formula	system	theory	IP [eV]
ZnBi2S4	sheet	DFT (LDA)	6.42